Computed values

When orthorhombic Al₂BiSbO₈ (Immm, orthorhombic) is calculated with LDA, the volume is 10.6 Å³/atom. We ran r2SCAN on rhombohedral ordered ZnS₀.₈Se₀.₂ (R3m, rhombohedral) and found that its volume is 20.2 Å³/atom. We ran PBEsol on orthorhombic Ti₂RuSi₂ (Immm, orthorhombic) and found that its volume is 14.5 Å³/atom. When tetragonal Mg₂CuGaS₄ (I4̄2m, tetragonal) is calculated with r2SCAN, the volume is 20.6 Å³/atom. We ran PET-OMAD-S (machine-learned potential) on rhombohedral ordered Mg₀.₆Zn₀.₄O (R3̄m, rhombohedral) (ε_biax = +1.6% in the (0001) plane) and found that its energy relative to the unstrained cell is 5.393 meV/atom and its mean in-plane stress, positive in tension is 5.435 GPa. When tetragonal YRuIrSi₂ (I4̄m2, tetragonal) is calculated with PBEsol, the lowest optical phonon at the zone centre (negative if imaginary) is 135.8 cm⁻¹, the resistivity from phonons at 300 K (in the basal plane) is 14.80 μΩ cm, the resistivity from phonons at 300 K (along c) is 6.761 μΩ cm, the electron-phonon coupling constant λ is 0.225 and the electrons' mean free path at 300 K is 13.51 nm. When tetragonal Pt₂CdAl (P4/mmm, tetragonal) is calculated with HSE06, the density of states within about 0.2 eV of the Fermi level is 0.234 states/eV per atom. We ran r2SCAN on rhombohedral Al₃B₂P₄Sb (R3m, rhombohedral) (in the unit cell of Al₃B₂As₄Sb) and found that its lowest optical phonon at the zone centre (negative if imaginary) is 56.83 cm⁻¹. We ran r2SCAN on tetragonal ordered In₀.₄Al₀.₆P (I4̄m2, tetragonal) and found that its mean electron mass is 0.34 m_e. When tetragonal ZnTl₂SnP₄ (I4̄2m, tetragonal) is calculated with r2SCAN+rVV10 (remark: doubtful: the gap is so narrow that the bands may be inverted), the mean electron mass is 0.02 m_e. We ran AM05 on rhombohedral Ge₃Sn₁₁ (R3m, rhombohedral) (remark: doubtful: it includes the strain energy of another functional's geometry) and found that its energy of formation is 0.03 eV/atom. When tetragonal Cu₅InTe (P4/mmm, tetragonal) is calculated with PBEsol, the lowest optical phonon at the zone centre (negative if imaginary) is 73.71 cm⁻¹, the resistivity from phonons at 300 K (in the basal plane) is 11.17 μΩ cm, the resistivity from phonons at 300 K (along c) is 17.54 μΩ cm, the electron-phonon coupling constant λ is 0.276 and the electrons' mean free path at 300 K is 13.20 nm. We ran PBEsol on tetragonal ScTiCu₄Al₂ (P4/mmm, tetragonal) (remark: without LO-TO splitting) and found that its top optical phonon is 325 cm-1. When orthorhombic Ag₂S₃ (Fdd2, orthorhombic) is calculated with HSE06, the calculated band gap is 0.00 eV. We ran HSE06 on Co4Rh (I4/m) (+2% biaxial strain in the (001) plane, other dimensions held) and found that its calculated band gap is 0.00 eV. When trigonal TiSi₂C₃ (P3m1, trigonal) is calculated with LDA (remark: doubtful: it includes the strain energy of another functional's geometry), the energy of formation is -0.15 eV/atom. We ran r2SCAN on Cs3RbNi2O4 (Amm2) and found that its energy of formation is -1.30 eV/atom. We ran r2SCAN on In5N2AsSb2 (Cm) and found that its energy of formation is -0.02 eV/atom. When orthorhombic In₂Ga₃P₃S₃ (Pmm2, orthorhombic) is calculated with DD-r2SCANH, the calculated smallest direct gap is 2.431 eV. When tetragonal MoRh₃Zn₂ (P4/mmm, tetragonal) is calculated with PBEsol, the density of states within about 0.2 eV of the Fermi level is 0.611 states/eV per atom, the shear modulus (Hill average) is 100.3 GPa, the Young's modulus (Hill average) is 262.1 GPa, the elastic constant C11 is 380.6 GPa, the elastic constant C12 is 126.2 GPa and the elastic constant C13 is 194.3 GPa. When Zn6S3Se2Te (P3m1) (-0.75% biaxial strain in the (0001) plane) is calculated with HSE06, the lowest optical phonon at the zone centre (negative if imaginary) is 32.49 cm⁻¹. We ran PET-MAD-S 1.6 (machine-learned potential) on monoclinic Zr₅TaAl₃C₃ (Cm, monoclinic) and found that its highest zone-centre vibration of the computed cell is 618.5 cm⁻¹ and its energy of mixing from Zr2AlC and Ta2AlC in the R3m structure is -12.02 meV/atom. When V5Fe (Cmmm) is calculated with PBEsol (remark: without LO-TO splitting), the top optical phonon is 314 cm-1. We ran LDA on tetragonal Y₅Ag (P4/mmm, tetragonal) and found that its volume is 27.1 Å³/atom.